DFT results

BaCsSb (P4/nmm) by PBEsol => enthalpy of formation -0.77 eV atom⁻¹
MoSnO4 (P213) by PBEsol => εs 19.8